r²SCAN gives MgAgAl (space group Amm2, No. 38) a mean atoms-in-molecules (AIM) charge on Mg of 1.55 e, a mean atoms-in-molecules (AIM) charge on Ag of -1.67 e and a mean atoms-in-molecules (AIM) charge on Al of 0.12 e.
r²SCAN+U gives FeGaF5 (space group C2/m) an elastic constant C46 of -3.2 GPa.
HSE06 gives Cs2Hf2O5 (space group C2/m, No. 12) a computed band-gap energy of 5.4 eV.
r²SCAN+U predicts that WO(PO4) (space group Pna21, No. 33) has a size of the spin moment per tungsten atom with spin-orbit interaction included of 0.39 μB and a net spin moment with SOC of 0.97 μB per formula unit.
r²SCAN gives BaScIrO6 (space group P312) a hull distance of 102 meV/atom, a cohesion energy of 5.43 eV/atom, a D_calc of 5.56 g/cc and a DFT+SOC formation energy of -2.087 eV/atom.
r²SCAN gives Y2AgSi2 (space group C2/m, No. 12) an elastic constant C44 of 66.9 GPa, an elastic constant C55 of 65.5 GPa, an elastic constant C66 of 73.2 GPa, an elastic constant C15 of -2.8 GPa, an elastic constant C25 of 5.3 GPa and an elastic constant C35 of 3.2 GPa.
r²SCAN predicts that NbCoSi (space group P4/nmm) has a shortest Co–Si bond length of 2.28 Å and a shortest Nb–Si bond length of 2.64 Å.
r²SCAN+U shifted to the HSE06 gap gives CaFeF5 (space group C2/c, No. 15) a refractive index nc at 589 nm of 1.47, a refractive index for 589 nm light polarised parallel to the b-axis of 1.48 and a refractive index at 589 nm normal to the bc plane of 1.51.